First-principles data

a LaSe(100)/AlTaO4(001) junction was studied in r2SCAN+rVV10, where its shortest distance across the interface equals 2.34 Å and its interface dipole potential step ΔV equals -2.00 eV.